Calculated properties

- ScZrP2 (P4/mmm, no. 123), boron on the phosphorus site (next to 2 Sc and 4 Zr), 1 in every 16 substituted: r2SCAN meta-GGA a-axis lattice constant 3.734 Å, lattice parameter c 5.275 Å, average distance from the dopant site to its 6 nearest neighbors 2.497 Å, atomic volume change ΔΩ/Ω_0 -1.105 %
- ZrRuSi (Cc, no. 9), neutral silicon monovacancy (next to 6 Ru and 3 Zr), 36 atoms/cell: rMS-RPBEl (remark: doubtful: the average over energy may be far from the value at the Fermi level itself, and can even change the other way) near-Fermi-level density of states (DOS, window half-width ≈ 0.4 eV) 0.415 states/eV per atom
- RhCu7 (Fm-3m), neutral C interstitial, 32-atom cell, Rh-rich: LAK (remark: doubtful: it includes the strain energy of another functional's geometry) energy of formation 2.27 eV
- InSb5Te9 (Cm, no. 8), two-dimensional crystal, 2 layers thick: HSE06+D3 calculated bandgap energy 0.58 eV
- Ga5Al3Te3Se5 (P3m1), Bi substituting for Se (site 5 of 5), 1 in 15: MS0 calculated largest eigenvalue gap in the neighborhood of the Fermi level 0.229 eV, calculated highest occupied to lowest unoccupied eigenvalue gap 0.000 eV
- MgIr2Zn6, thin film exposing the (11-20) face, approximately 7 Å in thickness, {10-10}-oriented in the parent hexagonal frame, indium in place of the outermost zinc: HSE06 hybrid DFT calculated bandgap energy 0.00 eV
- Ti2Ru3Sb2 (R3m): HSE06 hybrid DFT calculated largest eigenvalue gap in the neighborhood of the Fermi level 1.107 eV, calculated highest occupied to lowest unoccupied eigenvalue gap 1.107 eV
- TiMoGe (Pnma): PET-OMat-S (machine-learned potential) V/N 16.0 Å³ per atom
- Mg7Pd2Ag(11-20) surface (P3m1, no. 156), 6.9 Å thin film: r2SCAN meta-GGA (remark: doubtful: the cell's symmetry or starting geometry may have kept it from a lower structure) work function Φ 3.88 eV
- strontium tungsten oxide (C2/c, no. 15), germanium on the tungsten site, 1 in every 4 substituted: mBJ total magnetic moment per cell 2 μ_B, largest atomic spin magnetic moment 0.769 μ_B
- Fe2Pd8Ag (C2/m, no. 12): r2SCAN meta-GGA magnetic moment 0.82 μ_B/atom
- Cs2LiMnH6 (P-3m1, no. 164): r2SCAN meta-GGA largest atomic spin magnetic moment 2.083 μ_B